Computed values

Task: estimate the LDA result for a (001)-oriented film of Ni2V (≈8-Å-thick layer).
Answer: density of states within about 0.2 eV of the Fermi energy 1.410 states/eV per atom

Task: estimate the PBEsol result for a (010)-oriented surface of NbPt2 [Immm] (7.9 Å thin film).
Answer: density of states within about 0.2 eV of the Fermi energy 0.720 states/eV per atom

Task: estimate the PBEsol result for Ba2SrSi6 [C2/m].
Answer: density of states within about 0.2 eV of the Fermi energy 0.289 states/eV per atom, modulus of rigidity (Hill average) 38.86 GPa, Hill Young's modulus E_H 95.06 GPa, Poisson's ratio from the Hill-averaged bulk and shear moduli 0.223, polycrystalline longitudinal elastic wave velocity v_l 5.162 km/s and isotropic aggregate V_S 3.082 km/s

Task: estimate the PBEsol result for the (010) surface of VMoH [Cm] (7.9 Å film).
Answer: density of states within about 0.2 eV of the Fermi energy 0.638 states/eV per atom

Task: estimate the r²SCAN result for PtW [P4/mmm].
Answer: density of states within about 0.2 eV of the Fermi energy 0.672 states/eV per atom and mean carrier speed at the Fermi energy 4.848 10⁵ m/s

Task: estimate the PBE result for Ga4Ru3 [C2/m].
Answer: density of states within about 0.2 eV of the Fermi energy 0.747 states/eV per atom

Q: What does PBEsol give for AlAsBa2 [Amm2]?
A: The density of states within about 0.2 eV of the Fermi energy is 0.572 states/eV per atom and the mean carrier speed at the Fermi energy is 2.854 10⁵ m/s.

Task: estimate the PBEsol result for a (001)-oriented surface of Ge2Ta [Fddd] (6.7 Å thin film).
Answer: density of states within about 0.2 eV of the Fermi energy 0.949 states/eV per atom

Task: estimate the PBEsol result for a (10-10)-oriented surface of hexagonal close-packed Ag (12.4 Å thin film) (remark: doubtful).
Answer: density of states within about 0.2 eV of the Fermi energy 0.297 states/eV per atom

Q: What does PBE give for a (001)-oriented surface of CoNiSi2 [P21] (17.9 Å thin film)?
A: The density of states within about 0.2 eV of the Fermi energy is 0.481 states/eV per atom.

Task: estimate the PBE result for the (11-20) surface of WC-type NbN [P-6m2] (7.4 Å film).
Answer: density of states within about 0.2 eV of the Fermi energy 0.553 states/eV per atom

Task: estimate the LDA result for a (001)-oriented film of O2V (about 7 Å thick, with niobium in place of the outermost vanadium).
Answer: density of states within about 0.2 eV of the Fermi energy 0.498 states/eV per atom, degree of spin polarisation around E_F 87.78 % and maximum site-projected spin moment 1.076 μB

Q: What does PBEsol give for the (10-10) surface of Cd3In [R-3m] (3.9 Å film)?
A: The density of states within about 0.2 eV of the Fermi energy is 0.450 states/eV per atom.

Task: estimate the AM05 result for a (10-10)-oriented surface of N2NbTi [P-3m1] (5.0 Å thin film).
Answer: density of states within about 0.2 eV of the Fermi energy 0.601 states/eV per atom

Task: estimate the PBEsol result for a (001)-oriented surface of BaSi [Cmcm] (10.2 Å thin film).
Answer: density of states within about 0.2 eV of the Fermi energy 0.781 states/eV per atom

Q: What does PBEsol give for a (101)-oriented surface of gamma-CuTi (13.8 Å thin film)?
A: The density of states within about 0.2 eV of the Fermi energy is 0.834 states/eV per atom.

Task: estimate the PBE result for a (001)-oriented surface of NbPS [Immm] (6.0 Å thin film).
Answer: density of states within about 0.2 eV of the Fermi energy 0.472 states/eV per atom

Task: estimate the LDA result for N3Sc2V [P-3m1].
Answer: density of states within about 0.2 eV of the Fermi energy 0.270 states/eV per atom

Task: estimate the PBE result for the (001) surface of C54 TiSi2 [Fddd] (6.4 Å film).
Answer: density of states within about 0.2 eV of the Fermi energy 0.878 states/eV per atom

Q: What does WC give for L12 HfRh3?
A: The density of states within about 0.2 eV of the Fermi energy is 0.909 states/eV per atom and the mean carrier speed at the Fermi energy is 4.190 10⁵ m/s.

Q: What does PBE give for the (110) surface of RuCoSi2 [P4/mmm] (6.2 Å film)?
A: The density of states within about 0.2 eV of the Fermi energy is 0.427 states/eV per atom.

Q: What does PBEsol give for a (111)-oriented surface of CaF2-type CoSi2 (12.3 Å thin film)?
A: The density of states within about 0.2 eV of the Fermi energy is 0.522 states/eV per atom.

Q: What does PBE give for a two-dimensional crystal of 1T-PtSe2 (4-layer slab) (remark: doubtful)?
A: The density of states within about 0.2 eV of the Fermi energy is 0.174 states/eV per atom.

Task: estimate the r²SCAN+rVV10 result for a (001)-oriented surface of Fe [Fm-3m] (8.5 Å thin film) (remark: doubtful).
Answer: density of states within about 0.2 eV of the Fermi energy 2.213 states/eV per atom

Task: estimate the RPBE result for a (001)-oriented surface of GeMn [P213] (9.2 Å thin film).
Answer: density of states within about 0.2 eV of the Fermi energy 0.637 states/eV per atom, degree of spin polarisation around E_F -5.25 % and maximum site-projected spin moment 2.804 μB

Task: estimate the LDA result for a (11-20)-oriented surface of delta1-MoN (5.7 Å thin film).
Answer: density of states within about 0.2 eV of the Fermi energy 0.466 states/eV per atom

Q: What does r²SCAN+rVV10 give for 6R-CaSi2 [R-3m]?
A: The density of states within about 0.2 eV of the Fermi energy is 0.151 states/eV per atom.

Task: estimate the r²SCAN+rVV10 result for a (100)-oriented surface of NbO4Ti [I-4m2] (3.9 Å thin film).
Answer: density of states within about 0.2 eV of the Fermi energy 0.330 states/eV per atom

Q: What does r²SCAN give for a (001)-oriented surface of C3Hf2Zr [Immm] (9.8 Å thin film)?
A: The density of states within about 0.2 eV of the Fermi energy is 0.298 states/eV per atom.

Task: estimate the LDA result for a (11-20)-oriented surface of Al3C3Zn [R3m] (6.8 Å thin film).
Answer: density of states within about 0.2 eV of the Fermi energy 0.424 states/eV per atom

Q: What does r²SCAN+rVV10 give for a (001)-oriented film of Fe3Ni2 (t_film ≈ 13 Å, surface ∥ parent {100}_tet, Pt replacing the outermost Ni)?
A: The density of states within about 0.2 eV of the Fermi energy is 0.602 states/eV per atom, the degree of spin polarisation around E_F is -49.51 % and the maximum site-projected spin moment is 3.044 μB.

Task: estimate the PBEsol result for a (001)-oriented surface of MnP-type NiSi [Pnma] (13.8 Å thin film).
Answer: density of states within about 0.2 eV of the Fermi energy 0.391 states/eV per atom